transition-state theory on r2SCAN+rVV10 gives the reaction Si-N + HBr → Si-Br + H-N of one molecule with one Si-N bond in silicon-rich hydrogenated amorphous silicon nitride (SiN:H) with 13% H (modelled as Si52N56H16) (at one 1.74 Å bond picked for a low transition state and for a low product, with the attacked Si bonded to 2 N and 2 Si, and the leaving N to 1 H and 2 Si at angles of 113° and 138° to the bond) (remark: not checked against measurements; the glass is a bond-switching model; the attacked bond doesn't fully break; no tunnelling or back reaction) a base-10 logarithm of the ZPE-inclusive rate prefactor in s⁻¹ at 900 °C of 12.4.